Simulation summary

## P2O5 [Cm]
r2SCAN+rVV10 results
magnetic moment: 0.00 μ_B/atom

## Cs2MnF5 [Cmc21]
r2SCAN+U+rVV10 results
volume: 21.0 Å³ per atom

## Hf$_3$Pt$_3$Si$_2$ [Cmcm]
DFT (PBE) results
mass density: 13.96 g/cm^3
E$_{hull}$ (compound itself excluded from the hull): 127 meV per atom
cohesion energy: 6.59 eV atom⁻¹
N(E$_F$): 0.39 per eV per atom

## AsLa$_2$RbS$_2$ [P$\bar{3}$m1]
HSE06 hybrid DFT results
calculated smallest valence-to-conduction band separation at the same k-point: 2.00 eV

## SrMg(CO3)2 [R-3]
HSE06 hybrid DFT results
calculated bandgap: 7.10 eV

## AlBO$_4$Sr [Cc]
DFT (PBE) results
mass density: 3.73 g/cm^3
cohesion energy: 6.23 eV atom⁻¹

## LuY3AgAu3 [R-3m], no spin
r2SCAN meta-GGA results
bulk modulus B$_0$: 92 GPa

## Cs3NiGeO5 [P-1]
r2SCAN+U results
remark: the magnetic order is undecided
magnetic moment: 0.10 μ_B/atom

## CaGeMn$_3$O$_8$ [Cm]
r2SCAN meta-GGA results
ΔH$_f$: -2.22 eV atom⁻¹

## AuMnPd [I4mm]
DFT (PBE) results
maximum local moment m$_{max}$: 3.87 Bohr magnetons
μ_0M_s: 0.00 T
magnitude of the spin polarisation of the Fermi-level density of states: 0.0 %
energy of the lowest non-ferromagnetic order relative to the ferromagnetic state: -44 meV per magnetic atom

## Na2LiAl3P4 [P-4m2]
HSE06 hybrid DFT results
magnetic moment: 0.00 μ_B/atom

## MnNiAs [R3m]
r2SCAN meta-GGA results
maximum local moment m$_{max}$: 3.88 Bohr magnetons
μ_0M_s: 1.10 T
magnitude of the spin polarisation of the Fermi-level density of states: 61 %
energy of the lowest non-ferromagnetic order relative to the ferromagnetic state: 31 meV per magnetic atom